According to r²SCAN+rVV10, a gain peak (mostly the symmetric Si-H stretch of SiH2 bonded to Cl and O) in the infrared difference spectrum (after less before, reacting groups only, field normal to the surface, 20 cm-1 line width) of the step O-SiMe3* + SiH2Cl2 → O-SiH2Cl* + SiMe3Cl (earlier: SiMe3(NMe2) binds at O-H and loses NMe2 as HNMe2) on OH-terminated α-cristobalite SiO2(101) with 4.9 single Si-OH groups per nm² (computational cell 1.6 nm² in area) (remark: not checked against measurements; the product may have lower forms) has an IR intensity gained per cell (single-line equivalent at equal height) of 21 km/mol.